Simulation summary

Mo-site-doped 2H-MoS₂ (P63/mmc) with an atomic ratio Ta/(Mo + Ta) of 3.12% (5.8×10²⁰ cm⁻³), bulk layered compound, periodic impurities in the neutral charge state, lattice vectors from r2SCAN+rVV10 before doping, SOC off; r2SCAN on r2SCAN+rVV10 geometries (remark: the same calculation in HSE06 missed its lab check); calculated change in the band gap (undoped host with as many holes in jellium) 0.007 eV; optical effective mass (undoped host with as many holes in jellium) 0.848 m_e; unscreened plasma energy (undoped host with as many holes in jellium) 0.968 eV
TaSi2 (space group P6222), Pd on Si's site; PBEsol on r2SCAN geometries (remark: not checked against measurements); solution energy (against bulk Pd and bulk Si) 0.76 eV
an O vacancy near the interface of SiO2 on the polar faces of 4H-SiC, 1.2 Å into the amorphous SiO2 from interface 2, the C face, (000-1), of 4H-SiC against SiO2, total charge 0, reaction: Si-Si + H2O → Si-OH + H-Si; DFT (r2SCAN) (remark: one path at one site in one model; not checked against measurements); energy of the initial state relative to the neutral site alone and H2O in the gas -0.50 eV; energy of the final state relative to the neutral site alone and H2O in the gas -2.80 eV
Al(CH₃)₃* → Al(CH₃)₂* + CH₃* on the (110) face of IrAl, Al/Ir-terminated, with 2.9 CH₂CHCH₂ nm⁻² preadsorbed, lateral cell area: 1.02 nm²; harmonic transition-state theory on r2SCAN+rVV10//rev-vdW-DF2 (remark: the same calculation in rev-vdW-DF2 missed its lab check on clean surfaces' barriers; a bond is so stretched that an adsorbate may be little more than its pieces; an adsorbed state may be short-lived; it may split as it lands; no saddle, as the path falls straight to the products); log10 of the forward rate constant in s⁻¹ (200 °C) 11.4; log10 of the forward rate constant in s⁻¹ (300 °C) 11.7; log10 of the forward rate constant in s⁻¹ (400 °C) 11.8
a-HfOF₂, ligand transfer F* + SiCl2(CH3)2 → Cl* + SiFCl(CH3)2, which hands Cl to a top Hf atom (originally bonded to 6 F), A = 1.39 nm² per surface cell; ωB97M-V//r2SCAN+rVV10 (remark: not checked against measurements; one site of one small amorphous model); energy of the most strongly bound state found (relative to the separated reactants) -1.44 eV; reaction energy (from the most strongly bound state found to the separated products) 1.23 eV
2H-WS2 (P63/mmc) with Os on 4.17% of the W sites (7.7×10²⁰ cm⁻³), bulk layered crystal, periodic array of neutral dopants, at the undoped r2SCAN+rVV10 lattice, site symmetry mm2, no spin-orbit coupling; HSE06 on r2SCAN+rVV10 geometries (remark: not checked against measurements; one dopant per cell can't show mixed charge states); number of free carriers per dopant in the host's bands 0.00
amorphous gallium zinc oxide with an atomic Ga:Zn ratio of 2:1, O atom (bonded to 2 Ga and 1 Zn; 2.67 Å from the defect) at an O vacancy holding one H (charge +1; as H on metal; the missing O was bonded to 2 Ga and 1 Zn; nearest metals Ga at 2.1 Å, Zn at 2.4 Å, Ga at 2.5 Å, Ga at 2.6 Å and Zn at 3.2 Å); DFT (r2SCAN) (remark: such values missed their lab check; a learned potential made the glass); quadrupole coupling C_Q of ¹⁷O 5.09 MHz; field-gradient asymmetry η 0.20
ZnF₂(110), reaction Zn* + CH3CN(g) → Zn(CH3CN)* at a top Zn atom (originally bonded to 5 F), A = 1.65 nm² per surface cell; rev-vdW-DF2//r2SCAN+rVV10 (remark: not checked against measurements); reaction energy of the ligand's uptake -1.15 eV
O-precovered Mo(321) (10.8 O per nm²) with adsorbed H₂, lateral cell area: 1.11 nm²; r2SCAN+rVV10//rev-vdW-DF2 (remark: the same calculation in rev-vdW-DF2 missed its lab check on clean surfaces); adsorption energy (negative if bound) -0.57 eV
bare Cu(111), Si atom (bonded to 2 O and 2 C) of intact adsorbed SiMe2(OMe)2, coverage 1.14 per nm²; RPBE ΔSCF on r2SCAN+rVV10 geometries (remark: its lab check passed, but had no case like this; the hole is probably overscreened in this small cell); core-level Si 2p3/2 binding energy (from the Fermi level, calibrated to one measured line) 102.25 eV
an extra Co atom in amorphous Ge2As3Se5, charge +1, mean over cells; DD-PBE0 on r2SCAN geometries (remark: not checked against measurements; a learned potential made the glass; the guest binds to a flaw of the glass in some cells); barrier to migrate 10 Å from its lowest site 1.10 eV
SnO₂ (amorphous), reaction Sn-O + HBr → Sn-Br + H-O of one molecule with one Sn-O bond, one bond chosen for a low-lying TS, d(Sn–O) = 2.23 Å, ∠Sn–O–Sn = 99° and 147° from this bond, 6 O on the attacked Sn, 3 Sn on the leaving O; r2SCAN+rVV10 (remark: a learned potential made the glass; other bonds change too; the molecule splits at another bond first; the energy may include a settling of the glass); zero-point correction to the reaction energy (from the free gas and the empty glass) 0.18 eV
polar orthorhombic ZrO₂ (space group 29) with cation-site Ga at 6.25% and compensating O vacancies on 1.56% of the O sublattice, (001)-oriented film at -2% biaxial strain, single Zr₃₀Ga₂O₆₃ special quasirandom structure, lowest unconstrained polarization-switching path found for 32 formula units; DFT (LDA) (remark: not checked against measurements; its saddle is one of uniform reversal); switching barrier 32.6 meV per formula unit
gaseous Zr(OMe)4(PH3), name: tetramethoxo(phosphine)zirconium; binary-encounter-Bethe (BEB) theory on G0W0 levels//ωB97X-D3(BJ) (remark: not checked against measurements); electron-impact ionization rate coefficient (Maxwellian electrons, kT = 2 eV) 7.7e-16 m³/s; electron-impact ionization rate coefficient (Maxwellian electrons, kT = 3 eV) 6.2e-15 m³/s; electron-impact ionization rate coefficient (Maxwellian electrons, kT = 5 eV) 4e-14 m³/s; electron-impact ionization rate coefficient (Maxwellian electrons, kT = 10 eV) 2.1e-13 m³/s
reaction Al(CH3)3* → Al(CH3)2* + CH3* on Al-terminated γ-TiAl(110) precovered with 4.4 N(CH3)2 per nm², lateral cell area: 1.37 nm²; r2SCAN+rVV10//rev-vdW-DF2 (remark: the same calculation in rev-vdW-DF2 missed its lab check on clean surfaces' barriers; the saddle has no imaginary mode on a rigid slab; the layer rearranges into a higher form than its reference, and a lower one may exist; the slab's lower magnetic state isn't used; it binds differently on the clean surface); energy of the transition state less that on the clean surface, both relative to the gas 1.97 eV
wurtzite AlN (space group P63mc), B on Al's site next to Si on Al's site, charge 0, spin 1/2, about C1 symmetry, nucleus: Al with 4 N at 1.89 to 1.94 Å, 3.09 Å from the atom with the most spin; hybrid DFT (HSE06); quadrupole coupling eQVzz/h of ²⁷Al -2.56 MHz; field-gradient asymmetry η 0.72; net spin on the atom (in its Voronoi cell) 0.017 electrons; net s spin on the atom (in its PAW sphere) 0.003 electrons; net p spin on the atom (in its PAW sphere) 0.004 electrons; net d spin on the atom (in its PAW sphere) 0.002 electrons
gaseous Nb(OH), name: hydroxoniobium; G0W0@ωB97X-D3(BJ)//ωB97X-D3(BJ) (remark: not checked against measurements); binding energy of occupied level 1 (counted from the highest, with levels of like energy grouped) 6.9 eV; binding energy of occupied level 2 (counted from the highest, with levels of like energy grouped) 7.0 eV; binding energy of occupied level 3 (counted from the highest, with levels of like energy grouped) 7.3 eV; binding energy of occupied level 4 (counted from the highest, with levels of like energy grouped) 11.8 eV; binding energy of occupied level 5 (counted from the highest, with levels of like energy grouped) 12.1 eV; binding energy of occupied level 6 (counted from the highest, with levels of like energy grouped) 16.1 eV
rearranged form of bare β-Si3N4(0001), one impact of a neutral 5 eV H atom, incident along the normal, aimed at a point 0.1 Å from the highest Si atom, on a line that passes 0.10 Å from Si 0.6 Å below the top and 1.66 Å from N at the top, slab at 0 K; r2SCAN molecular dynamics (remark: not checked against measurements; one trajectory, not a mean); number of the slab's bonds left broken 0.00
amorphous gallium zinc oxide with an atomic Ga:Zn ratio of 5:1, Ga atom (bonded to 4 O at 1.81 to 1.87 Å), defect-free, melt-quenched sample 8; r2SCAN with semicore states (remark: such values missed their lab check; a learned potential made the glass); quadrupole coupling C_Q of ⁷¹Ga 13.0 MHz
gas-phase conversion of MoO(NH₂)₂Cl₂ to MoO(NH₂)₃Cl via protonolysis by NH₃ with release of HCl; transition-state theory with Eckart tunneling on CCSD(T)//ωB97X-D3(BJ) (remark: the same calculation in ωB97M-V missed its lab check on rates; a lower saddle may exist; its basis overbinds saddles with such heavy atoms, so the barrier is probably too low); log10 of the rate constant in cm³ molecule⁻¹ s⁻¹ (100 °C, high-pressure limit) -21.0; log10 of the rate constant in cm³ molecule⁻¹ s⁻¹ (200 °C, high-pressure limit) -19.5; log10 of the rate constant in cm³ molecule⁻¹ s⁻¹ (300 °C, high-pressure limit) -18.5; log10 of the rate constant in cm³ molecule⁻¹ s⁻¹ (400 °C, high-pressure limit) -17.8
RuAl (space group Pm-3m), free-standing 1.83 nm diameter [110] nanowire, 84 atoms per repeat, as Al42Ru42; PBEsol on rescaled r2SCAN geometries (remark: functionals differ widely on its moments); largest atomic magnetic moment 0.58 μB; lowest atomic magnetic moment (negative if opposed to the largest) -0.58 μB; net sum of the atomic magnetic moments (per 84-atom cell) 0.00 μB
Ni (space group Fm-3m), free-standing 1.1 nm thick (110) film, 9 atomic layers; DFT-PBEsol; largest atomic magnetic moment 0.74 μB; lowest atomic magnetic moment (negative if opposed to the largest) 0.61 μB; net sum of the atomic magnetic moments (per 9-atom cell) 5.93 μB
Si dangling bond (backed by two O and one Si) with added NH2 near the interface of SiO2 on Si0.75Ge0.25(110) strained to Si, a-SiO₂ side of interface 1, d = 1.4 Å; DFT (r2SCAN) (remark: one site in one model; shallow levels aren't counted; a lower structure may be missing); stable charge across the gap of Si0.75Ge0.25 0.00 e
HfZrO4 (space group Pc), Sc on Hf's site, polar orthorhombic phase, Hf and Zr in alternate (001) planes, charge 0, spin 1/2, about C1 symmetry, nucleus: O with 1 Hf at 2.02 Å, 1 Zr at 2.12 Å and 1 Sc at 2.16 Å, 2.69 Å from the atom with the most spin; hybrid DFT (HSE06) (remark: a lower, rearranged state exists; the sign means little, as η is near 1); quadrupole coupling eQVzz/h of ¹⁷O -0.86 MHz; field-gradient asymmetry η 0.99